Computed values

Compound, Symmetry, System, Theory, Remark, Surface energy [J/m²]
Mn15Ni16Zn, Fm-3m, (100) surface, r²SCAN, -, 2.13
Ba4H6O, P42/nmc, (101) facet, r²SCAN, -, 0.39
ordered Hf0.5Zr0.5C, P4/mmm, (110) facet, r2SCAN+rVV10, -, 2.05
Sc3Se (scandium selenide), Cmcm, (010) facet, r²SCAN, -, 0.92
Zr6Cu16Al7 intermetallic, Fm-3m, (331) facet, r²SCAN, -, 2.08
LaPd2Ga3 intermetallic, P6/mmm, (11-20) facet, r²SCAN, -, 1.17
tetragonal spinel LiNbO4Zn, P4322, (210) facet, r²SCAN, -, 0.99
Ag16S16Sn7Te8W, Fmm2, (110) facet, r²SCAN, perhaps lowered by a distortion, 0.38
Sc2Mn3RhSi4 (scandium manganese rhodium silicide), P-4m2, (105) facet, r²SCAN, -, 1.76
Fe13Ir3, P4/mmm, (110) surface, r²SCAN, -, 2.54
Ru2VGe, Fm-3m, (211) surface, r2SCAN+rVV10, -, 2.50
Hf3Co intermetallic, Cmcm, (001) facet, r²SCAN, -, 2.04
CsNbN2, Fd-3m, (110) surface, r2SCAN+rVV10, -, 1.46
W31Cd, Fm-3m, (210) surface, r²SCAN, -, 3.76
Ga4SnSb2Se, I-4, (121) surface, r²SCAN, -, 0.56
CaO8P2Sr2, R-3m, (11-20) facet, r²SCAN, -, 0.81
AsBi3Te6, R3m, (0001) facet, r2SCAN+rVV10, -, 0.16
Mg8Sn, I4/mmm, (211) surface, r²SCAN, -, 0.68
ErPaO4, P4/mmm, (101) surface, r²SCAN, -, 0.98
Ag4ZnGa, Pnma, (110) surface, RPBE, -, 0.63
Na2Ca3Si3O10, C2/c, (11-1) surface, r²SCAN, -, 1.11
GdKNaNbO5, P4/nmm, (001) facet, r²SCAN, -, 0.64
ordered NaBr0.5Cl0.5, R-3m, (10-14) facet, r2SCAN+rVV10, -, 0.25
Lu5Ga3 intermetallic, P63/mcm, (10-11) facet, r²SCAN, -, 1.32